DFT results

Mg3MoO6 (R3) by r2SCAN+rVV10 -> min. optical phonon freq. 207 cm^-1, highest phonon frequency at Γ with the non-analytical term correction 815 cm^-1, total width of the hyperbolic bands 284 cm^-1, wavenumber of the lowest infrared-active vibration 207 cm^-1
Sc2O3 (R-3c) by r2SCAN meta-GGA -> min. optical phonon freq. 209 cm^-1, wavenumber span over which the real part of the dielectric function ε_1 is negative, within 770 to 1250 cm⁻¹ 0 cm^-1
Bi2Sb2Te3Se3 (#160) by r2SCAN+rVV10 -> min. optical phonon freq. 15 cm^-1, highest phonon frequency at Γ with the non-analytical term correction 184 cm^-1
Ge2MoO6 (#15) by r2SCAN+U+rVV10 -> min. optical phonon freq. 76 cm^-1
CaFe3Ti4O12 (#204) by r2SCAN+U -> min. optical phonon freq. -39 cm^-1
Mn3Nb6O11 (#164) by r2SCAN+U -> min. optical phonon freq. 129 cm^-1
Na2MnSnS4 (C2) by r2SCAN+rVV10 -> min. optical phonon freq. 82 cm^-1
SrZnF4 (#36) by r2SCAN+rVV10 -> min. optical phonon freq. 67 cm^-1, highest phonon frequency at Γ with the non-analytical term correction 509 cm^-1, total width of the hyperbolic bands 335 cm^-1, wavenumber of the lowest infrared-active vibration 67 cm^-1
Sc3VO6 (Ia-3) by r2SCAN+U -> min. optical phonon freq. -216 cm^-1
Bi3SbTe6 (#160) by r2SCAN+rVV10 -> min. optical phonon freq. 15 cm^-1, highest phonon frequency at Γ with the non-analytical term correction 164 cm^-1
Na2In2GeSe6 (#9) by r2SCAN+rVV10 -> min. optical phonon freq. 26 cm^-1, highest phonon frequency at Γ with the non-analytical term correction 306 cm^-1
V2SiO4 (#227) by r2SCAN+U -> min. optical phonon freq. 209 cm^-1
iron(III) antimonate (#65) by r2SCAN+U -> min. optical phonon freq. 134 cm^-1
orthorhombic chromium orthovanadate (#63) by r2SCAN meta-GGA -> min. optical phonon freq. 169 cm^-1
Cs2Fe2ZrMo6O24 (#2) by r2SCAN+U -> min. optical phonon freq. 31 cm^-1
vanadium trioxide (#15) by r2SCAN+U -> min. optical phonon freq. 221 cm^-1